Compound	Symmetry	Functional	Remark	Energy of mixing from Au and Na in the Im-3m structure [meV/atom]
Na₃Au	Fm-3m	PBE	doubtful: the cell and its end members may not have kept one structure	-194.4